First-principles data

| compound | space group | case | functional | remark | conduction band minimum below the vacuum level [eV] |
|---|---|---|---|---|---|
| CdZn2S2Te(11-20) slab | P3m1 | film 8.1 angstroms in thickness | HSE | - | 3.58 |
| Pb2ZnO2Cl2 | C2/m | 2D slab, layer count 1 | vdW-DF-cx | - | 2.42 |
| Zn2GaNO2(100) slab | Cmc21 | film 4.8 angstroms in thickness | vdW-DF3-opt1 | - | 4.09 |
| Na2CN2(010) slab | C2/m | film 4.9 angstroms in thickness | r2SCAN+rVV10 | - | 1.32 |
| BaCdAsF(100) slab | P4/nmm | film 13.1 angstroms in thickness | DFT-LDA | - | 2.87 |
| Ga2Ge2O7(010) slab | P21/c | film 9.7 angstroms in thickness | HSE | - | 5.17 |
| ordered InP0.75As0.25(11-20) slab | P3m1 | film 6.3 angstroms in thickness | r²SCAN | - | 4.13 |
| RbGaSbH(11-20) slab | P3m1 | film 6.5 angstroms in thickness | N12 | - | 2.29 |
| barium yttrium copper selenide (BaYCuSe3) | P21/m | (010) slab, film 4.1 angstroms in thickness | HSE | - | 2.61 |
| CsHgBrI2(010) slab | P21/m | film 10.1 angstroms in thickness | TASK | - | 3.31 |
| francium cadmium phosphide (FrCdP) | P4/nmm | (100) slab, film 6.7 angstroms in thickness | GGA-PBEsol | - | 2.85 |
| titanium vanadium oxide (TiVO4) | C2221 | (110) slab, film 4.6 angstroms in thickness | r2SCAN+D3(BJ) | - | 5.34 |
| CuC3NH4I | - | 2D slab | DFT-LDA | - | 3.78 |
| GeAs2Te4 | R-3m | 2D slab, thickness of 2 layers | HISS | - | 4.24 |
| ZnInPS(11-20) slab | R3m | film 16.0 angstroms in thickness | HISS | - | 3.62 |
| TlCO2H | - | (001) slab, ~9 Å thick, outermost O replaced by Se | HISS | - | 3.38 |
| radium cadmium phosphide (RaCd2P2) | I4/mmm | (101) slab, film 12.2 angstroms in thickness | HSE | - | 3.58 |
| SnPtS2Se2 | C2/m | 2D slab, thickness of 2 layers | DFT-LDA | - | 5.17 |
| copper gallium telluride (CuGaTe2) | - | (110) slab, ~8 Å thick, outermost Te replaced by Se | DFT-LDA | - | 4.05 |
| chromium palladium oxide (CrPd2O6) | - | neutral Vac(O) (next to 1 Cr and 2 Pd) in a sheet, supercell of 27 atoms | PBEsol+U | doubtful: the run may have ended in a false, metastable or unconverged electronic or spin state | 7.22 |
| scandium bismuth telluride (ScBiTe3) | R3m | 2D slab, layer count 1 | SOGGA | doubtful | 4.44 |
| BaScAuTe3 | Cmcm | (110) surface, 8.3 Å film | HSE | - | 3.09 |
| RbLiPbCl6 | P312 | (11-20) surface, 9.9 Å film | GGA-PBEsol | - | 6.18 |
| HCdOF | - | (010) film, about 11 Å thick (on the ordered crystal's own axes), with Cl for the outermost F | GGA-PBEsol | - | 5.25 |